* abstraction reaction TiCl4 + CH3 → TiCl3 + CH3Cl in the gas phase: PW6B95-D3(BJ)//ωB97X-D3(BJ) (remark: the same calculation in ωB97M-V missed its lab check on transition metals' reaction enthalpies) ΔH_rxn at 298 K 6.3 kJ/mol
* gas-phase reaction Si(CH3)3(OCH(CH2N(CH3)2)(CH3)) → Si(CH3)3(OCHCH3) + CH3N(CH2)CH3: PBE0-D3(BJ) (remark: not checked against measurements) enthalpy of reaction at 298 K 304.1 kJ/mol, ΔS at 298 K and 1 bar 228 J/(mol K)
* bimolecular gas-phase abstraction step H + SiCl(CH3)3 → SiCl(CH2)(CH3)2 + H2: PW6B95-D3(BJ)//ωB97X-D3(BJ) ΔH_rxn at 298 K -7.4 kJ/mol
* gas-phase reaction AlI3 + H2S → AlI2(SH) + HI: ωB97M(2)//PBE0-D3(BJ) (remark: not checked against measurements) enthalpy of reaction at 298 K 33.8 kJ/mol
* addition reaction MoO2Br2 + H2 → Mo(OH)2Br2 in the gas phase: CCSD(T)//ωB97X-D3(BJ) (remark: not checked against measurements) ΔH_rxn at 298 K 46.1 kJ/mol
* gas-phase reaction IrI3 + SiH4 → IrHI2 + SiH3I: ωB97M-V//PBE0-D3(BJ) (remark: not checked against measurements; a ground state's spin is unsure) enthalpy of reaction at 298 K -44.4 kJ/mol, reaction free energy at 298 K and 1 bar -50 kJ/mol, reaction free energy at 500 K and 1 bar -55 kJ/mol, reaction free energy at 700 K and 1 bar -60 kJ/mol
* the gas-phase ligand exchange RhF6 + SiH2Cl2 → RhClF5 + SiH2ClF: ωB97M-V//ωB97X-D3(BJ) (remark: not checked against measurements) ΔH_rxn at 298 K -97.3 kJ/mol, Gibbs free energy of reaction at 100 °C and 1 bar -109.5 kJ/mol, Gibbs free energy of reaction at 200 °C and 1 bar -112.6 kJ/mol, Gibbs free energy of reaction at 300 °C and 1 bar -115.6 kJ/mol, Gibbs free energy of reaction at 400 °C and 1 bar -118.6 kJ/mol
* the gas-phase reaction Al(CH3CH(CH2)CH3)3 → Al(CH3CH(CH2)CH3)2 + CH3CH(CH2)CH3: rev-vdW-DF2//PBE0-D3(BJ) (remark: not checked against measurements) enthalpy of reaction at 298 K 308.7 kJ/mol
* gas-phase reaction Al(C2H5)2(MeCp) → Al(MeCp) + CH3CH2CH2CH3: ωB97M-V//PBE0-D3(BJ) (remark: not checked against measurements) enthalpy of reaction at 298 K 16.9 kJ/mol
* addition reaction MoO2Cl2 + H2 → MoH(O)(OH)Cl2 in the gas phase: PBE0-D3(BJ)//ωB97X-D3(BJ) (remark: not checked against measurements) ΔH_rxn at 298 K 53.4 kJ/mol
* gas-phase reaction SeH(OEt) → SeH2 + MeCHO: ωB97M(2)//PBE0-D3(BJ) (remark: not checked against measurements) enthalpy of reaction at 298 K -39.9 kJ/mol
* vapor-phase conversion of Al(CH3)2Cl and BH3 into AlH(CH3)2 and BH2Cl by exchange of ligands: PBE0-D3(BJ)//ωB97X-D3(BJ) (remark: not checked against measurements) ΔH_rxn at 298 K 69.8 kJ/mol
* gas-phase reaction WF6 + NH3 → WF5(NH2) + HF: PBE0-D3(BJ) (remark: not checked against measurements) enthalpy of reaction at 298 K 40.1 kJ/mol, reaction entropy change at 298 K, 1 bar 15 J/(mol K)
* the gas-phase reaction SiH(CH3)3 → Si(CH3)2 + CH4: rev-vdW-DF2//PBE0-D3(BJ) (remark: not checked against measurements) enthalpy of reaction at 298 K 210.0 kJ/mol
* gas-phase reaction AsH2(NEt2) → AsH3 + EtN=CHMe: r2SCAN-D4//PBE0-D3(BJ) (remark: not checked against measurements) enthalpy of reaction at 298 K 33.8 kJ/mol
* gas-phase abstraction Ir(MeCp)(chd) + O → Ir(cyclo[C(CH2)CHCHCHCH])(chd) + OH, chd: 1,3-cyclohexadiene: r2SCAN-D4//ωB97X-D3(BJ) (remark: the same calculation in ωB97M-V missed its lab check on transition metals' reaction enthalpies) ΔH_rxn at 298 K -72.8 kJ/mol
* the gas-phase reaction Se(NEtMe)2 + H2O → Se(NEtMe)(OH) + HNEtMe: r2SCAN-D4//PBE0-D3(BJ) (remark: not checked against measurements) enthalpy of reaction at 298 K 17.9 kJ/mol
* gas-phase reaction ZnBr2 → ZnBr + Br: r2SCAN-D4//PBE0-D3(BJ) enthalpy of reaction at 298 K 371.0 kJ/mol
* the gas-phase reaction cyclo[CH2CH2CH2CH2CHCH] → chd + H2, chd: 1,3-cyclohexadiene: CCSD(T)//PBE0-D3(BJ) (remark: not checked against measurements) enthalpy of reaction at 298 K 112.6 kJ/mol
* gas-phase reaction C2H6 → 2 CH3: ωB97M(2)//PBE0-D3(BJ) enthalpy of reaction at 298 K 383.2 kJ/mol
* gas-phase reaction WH2Cp2 → WCp2 + H2: CCSD(T)//PBE0-D3(BJ) (remark: not checked against measurements) enthalpy of reaction at 298 K 183.0 kJ/mol
* the gas-phase reaction BiCl3 + NH3 → BiCl2(NH2) + HCl: ωB97M-V//PBE0-D3(BJ) (remark: not checked against measurements) enthalpy of reaction at 298 K 79.7 kJ/mol, reaction free energy at 298 K and 1 bar 76 kJ/mol, reaction free energy at 500 K and 1 bar 74 kJ/mol, reaction free energy at 700 K and 1 bar 71 kJ/mol
* gas-phase reaction Al(iPr-amd)Cl2 → Al(CH3)Cl2 + CH3CH(CH3)NC(CH3)NCHCH3, iPr-amd: N,N'-diisopropylacetamidinate: ωB97M-V//PBE0-D3(BJ) (remark: not checked against measurements) enthalpy of reaction at 298 K 286.1 kJ/mol
* insertion reaction SiCl(CH3)3 + SiCl2 → CH3SiCl(CH3)SiCl2CH3 in the gas phase: PBE0-D3(BJ)//ωB97X-D3(BJ) ΔH_rxn at 298 K -162.6 kJ/mol
* gas-phase reaction Cu(hfac)(cod) → Cu(hfac) + cod, cod: 1,5-cyclooctadiene, hfac: hexafluoroacetylacetonate: PBE0-D3(BJ) (remark: not checked against measurements) enthalpy of reaction at 298 K 183.1 kJ/mol, ΔS at 298 K and 1 bar 185 J/(mol K)
* gas-phase reaction CH3CCC(CH3)O → CH3C(O)CCCH2 + H: r2SCAN+rVV10//PBE0-D3(BJ) (remark: not checked against measurements) enthalpy of reaction at 298 K 345.7 kJ/mol
* gas-phase reaction Ru(EtCp)2 + Si(NH2)4 → Ru(NHSi(NH2)3)(EtCp) + EtCpH, second reactant: a molecular model of an amino group; surface modeled: silicon nitride; EtCpH: 1-ethylcyclopentadiene: r2SCAN-D4//ωB97X-D3(BJ) (remark: not checked against measurements; the new group bends back onto the metal, which a surface may not allow) ΔH_rxn at 298 K 197.8 kJ/mol
* gas-phase reaction Al(C2H5)2(CH3O) → Al(C2H5)(CH3O)(CH2) + CH3: r2SCAN-D4//PBE0-D3(BJ) (remark: not checked against measurements) enthalpy of reaction at 298 K 311.2 kJ/mol
* gas-phase reaction ZnMe2 + NH3 → ZnMe(NH2) + CH4: ωB97M-V//PBE0-D3(BJ) (remark: not checked against measurements) enthalpy of reaction at 298 K -35.7 kJ/mol, reaction free energy at 298 K and 1 bar -36 kJ/mol, reaction free energy at 500 K and 1 bar -37 kJ/mol, reaction free energy at 700 K and 1 bar -37 kJ/mol
* gas-phase ligand exchange Cu(Me-amd) + BH3 → CuH + BH2N(C(CH3)(NCH3))(CH3), Me-amd: N,N'-dimethylacetamidinate: r2SCAN-D4//ωB97X-D3(BJ) (remark: not checked against measurements) ΔH_rxn at 298 K -105.7 kJ/mol
* gas-phase oxidative addition of SiH2Cl2 to Ru(CH2CHCH2)2 to form RuH(CH2CHCH2)2(SiHCl2): PW6B95-D3(BJ)//ωB97X-D3(BJ) (remark: the same calculation in ωB97M-V missed its lab check on transition metals' reaction enthalpies) ΔH_rxn at 298 K -176.8 kJ/mol
* the gas-phase reaction HfCl3(NHEt) → HfHCl3 + HN=CHMe: ωB97M(2)//PBE0-D3(BJ) (remark: not checked against measurements) enthalpy of reaction at 298 K 223.6 kJ/mol